DFT results

Q: What does ωB97X-D3(BJ) give for gaseous Ir(OMe)3⁺ (doublet, cation of: trimethoxoiridium)?
A: The vibrational zero-point energy is 3.443 eV.

Task: estimate the ωB97X-D3(BJ) result for gaseous IrCp(CO)(NCMe) (name: (acetonitrile)(carbonyl)(cyclopentadienyl)iridium).
Answer: vibrational zero-point energy 3.840 eV

Task: estimate the ωB97X-D3(BJ) result for gaseous Hf(NMe2)2(OEt)⁻ (singlet, anion of: bis(dimethylamido)(ethoxo)hafnium).
Answer: vibrational zero-point energy 6.286 eV

Q: What does ωB97X-D3(BJ) give for gaseous Si(iPr)4⁺ (doublet, cation of: tetraisopropylsilane)?
A: The vibrational zero-point energy is 10.280 eV.